Crystal  System  Functional  Remark  Work function with the adsorbate [eV]
Ir(111) (clean surface)  adsorbed product of the step OMe* → O* + CH3* (earlier: OMe is adsorbed alone), adsorbate coverage of 0.98 per nm²  r2SCAN on r2SCAN+rVV10 geometries  the product may have lower forms  5.47
Rh(111) (clean surface)  adsorbed product of the step WF5* → WF4* + F* (earlier: WF6 dissociates at its bond to F), adsorbate coverage of 1.01 per nm²  r2SCAN on r2SCAN+rVV10 geometries  the product may have lower forms  5.75
bare θ-TaN(0001), ending in Ta  reacted acetic acid (split into C2H3O (on Ta), O (on Ta) and H (on Ta)), adsorbate coverage of 1.12 per nm²  r2SCAN on r2SCAN+rVV10 geometries  the surface is metastable, as it has a lower form; other products may be lower  4.49
bare Mo(110)  intact adsorbed C2H2, coverage 0.89 per nm²  r2SCAN on r2SCAN+rVV10 geometries  -  4.36
Co(0001) (clean surface)  intact adsorbed SiH(NMe2)3, adsorbate coverage of 1.19 per nm²  r2SCAN on r2SCAN+rVV10 geometries  at best metastable, as a reacted form is lower  3.48
Cu(111) (clean surface)  intact adsorbed 3-hexyne, adsorbate coverage of 0.67 per nm²  r2SCAN on r2SCAN+rVV10 geometries  -  4.27
clean TiN(100) surface  intact adsorbed AlHMe2, adsorbate coverage of 0.86 per nm²  r2SCAN on r2SCAN+rVV10 geometries  -  2.95
Ru(0001) (clean surface)  intact adsorbed Zr(NEtMe)4, adsorbate coverage of 0.63 per nm²  r2SCAN on r2SCAN+rVV10 geometries  -  3.42